Within DFT (PBEsol), the (11-20) surface of SnSiGe2 [R3m] (6.2 Å film, hydrogen-capped) is found to have a nucleus-to-nucleus film thickness excluding hydrogen atoms of 4.279 Å and a shortest distance between non-H atoms of 2.395 Å.
The (11-20) surface of Si3Ge2Sn [P3m1] (8.0 Å film, hydrogen-capped) was studied in DFT (PBEsol), where its nucleus-to-nucleus film thickness excluding hydrogen atoms equals 6.462 Å and its shortest distance between non-H atoms equals 2.344 Å.
The (001) surface of SiGe [C2/m] (20.1 Å film, hydrogen-capped) was studied in DFT (PBEsol), where its nucleus-to-nucleus film thickness excluding hydrogen atoms equals 19.80 Å and its shortest distance between non-H atoms equals 2.353 Å.
Within DFT (PBEsol), the (0001) surface of 4H-germanium [P6$_3$/mmc] (6.6 Å film, hydrogen-capped) is found to have a nucleus-to-nucleus film thickness excluding hydrogen atoms of 4.003 Å and a shortest distance between non-H atoms of 2.442 Å.
The (110) surface of silicon (17.4 Å film, hydrogen-capped) was studied in DFT (PBE), where its nucleus-to-nucleus film thickness excluding hydrogen atoms equals 15.44 Å and its shortest distance between non-H atoms equals 2.356 Å.
The (110) surface of SnGeSi [C2/m] (7.9 Å film, hydrogen-capped) was studied in DFT (PBEsol), where its nucleus-to-nucleus film thickness excluding hydrogen atoms equals 7.288 Å and its shortest distance between non-H atoms equals 2.350 Å.
Within DFT (PBE), the (0001) surface of tin [P6$_3$/mmc] (23.0 Å film, hydrogen-capped) is found to have a nucleus-to-nucleus film thickness excluding hydrogen atoms of 20.03 Å and a shortest distance between non-H atoms of 2.862 Å.
Within DFT (PBE), the (11-20) surface of Ge$_5$Si [P3m1] (4.0 Å film, hydrogen-capped) is found to have a nucleus-to-nucleus film thickness excluding hydrogen atoms of 1.977 Å and a shortest distance between non-H atoms of 2.405 Å.
Within DFT (PBE), the (110) surface of 3C-silicon carbide (4.7 Å film, hydrogen-capped) is found to have a nucleus-to-nucleus film thickness excluding hydrogen atoms of 3.064 Å and a shortest distance between non-H atoms of 1.875 Å.
The (110) surface of Sn$_2$SiGe [Imm2] (12.4 Å film, hydrogen-capped) was studied in DFT (PBE), where its nucleus-to-nucleus film thickness excluding hydrogen atoms equals 11.74 Å and its shortest distance between non-H atoms equals 2.440 Å.
Within DFT (PBEsol), the (010) surface of Si$_3$Ge [Cc] (10.0 Å film, hydrogen-capped) is found to have a nucleus-to-nucleus film thickness excluding hydrogen atoms of 7.943 Å and a shortest distance between non-H atoms of 2.313 Å.
Within DFT (PBEsol), the (11-20) surface of tin silicide SnSi$_5$ [P3m1] (7.9 Å film, hydrogen-capped) is found to have a nucleus-to-nucleus film thickness excluding hydrogen atoms of 6.358 Å and a shortest distance between non-H atoms of 2.342 Å.
Within r2SCAN meta-GGA, the (100) surface of Si$_3$GeSn$_2$ [Imm2] (4.1 Å film, hydrogen-capped) is found to have a nucleus-to-nucleus film thickness excluding hydrogen atoms of 2.266 Å and a shortest distance between non-H atoms of 2.338 Å.
Within DFT (PBEsol), the (11-20) surface of SnSi$_2$Ge$_3$ [P3m1] (6.1 Å film, hydrogen-capped) is found to have a nucleus-to-nucleus film thickness excluding hydrogen atoms of 4.320 Å and a shortest distance between non-H atoms of 2.386 Å.
Within DFT (PBE), the (0001) surface of SiSn [P-6m2] (7.0 Å film, hydrogen-capped) is found to have a nucleus-to-nucleus film thickness excluding hydrogen atoms of 4.108 Å and a shortest distance between non-H atoms of 2.381 Å.
Within DFT (PBEsol), the (10-10) surface of wurtzite tin carbide [P6$_3$mc] (6.1 Å film, hydrogen-capped) is found to have a nucleus-to-nucleus film thickness excluding hydrogen atoms of 4.086 Å and a shortest distance between non-H atoms of 2.157 Å.
Within DFT (PBE), the (111) surface of cubic diamond (carbon) (18.6 Å film, hydrogen-capped) is found to have a nucleus-to-nucleus film thickness excluding hydrogen atoms of 16.97 Å and a shortest distance between non-H atoms of 1.537 Å.
The (001) surface of Ge$_2$Si$_3$ [C2/m] (16.0 Å film, hydrogen-capped) was studied in DFT (PBEsol), where its nucleus-to-nucleus film thickness excluding hydrogen atoms equals 15.18 Å and its shortest distance between non-H atoms equals 2.334 Å.
Within DFT (PBE), the (110) surface of zincblende SnGe (6.6 Å film, hydrogen-capped) is found to have a nucleus-to-nucleus film thickness excluding hydrogen atoms of 4.292 Å and a shortest distance between non-H atoms of 2.657 Å.
Within DFT (PBEsol), the (100) surface of GeSi$_5$ [I-4m2] (7.8 Å film, hydrogen-capped) is found to have a nucleus-to-nucleus film thickness excluding hydrogen atoms of 5.810 Å and a shortest distance between non-H atoms of 2.346 Å.
Within r2SCAN meta-GGA, the (11-20) surface of Si2GeSn [P3m1] (6.2 Å film, hydrogen-capped) is found to have a nucleus-to-nucleus film thickness excluding hydrogen atoms of 4.213 Å and a shortest distance between non-H atoms of 2.397 Å.